According to DFT-PBE, wurtzite BeTe (biaxially strained by -2.4% in the (0001) plane) has a strain energy of 12.22 meV atom⁻¹ and an average in-plane stress (tensile positive) of -3.714 GPa.
According to DFT-PBEsol, CuAgSe (Cmcm) (pressure: 20 GPa) has a density of 9.832 g/cc, a mean NN distance of 2.537 Å, a shortest Cu–X distance (X in the first shell) of 2.450 Å, a largest Cu–ligand distance in the first coordination shell of 2.451 Å and a volume change of -26.72 %. As measured, CuAgSe (eucairite) at ambient pressure has a density of 7.7 g/cm³.
At the DFT-PBE level, Ru4Ge3C (R3) shows an a of 7.070 Å, a unit-cell edge length c of 7.709 Å, a density of 9.467 g/cc, a mean NN distance of 2.190 Å, a shortest C–X distance (X in the first shell) of 2.042 Å and a largest C–ligand distance in the first coordination shell of 2.114 Å.
At the HSE06@PBE level, YLaBr3Cl3 (P-6) shows a calculated minimum direct band gap of 5.680 eV.